Task: estimate the r²SCAN+rVV10 result for the reaction B-N + HCl → B-Cl + H-N of one molecule with one B-N bond in amorphous BN with sp² bonding (post-reaction configuration for one typical 1.46 Å bond, original first shell of the attacked B: 3 N, of the leaving N: 3 B at 121° and 129° to the bond) (remark: the glass is a bond-switching model; the molecule splits at another bond first).
Answer: distance from the attacked B to the leaving N 2.34 Å, distance from the attacked B to the molecule's Cl 1.78 Å, distance from the molecule's Cl to the transferred H 2.43 Å and distance from the leaving N to the transferred H 1.01 Å